First-principles data

## tetragonal molybdenum disilicide (MoSi2) [#139], (001) cleavage with Ta replacing Mo atoms at the fracture plane, C11b structure, 2.44 Ta per nm² or 1 per 4 primitive cells of the plane, neutral cell, cut between atomic planes 1.33 Å apart, with Si outermost on both sides
r2SCAN results
tensile stress across the cleavage plane when rigidly opened by 2.2 Å: 5.13 GPa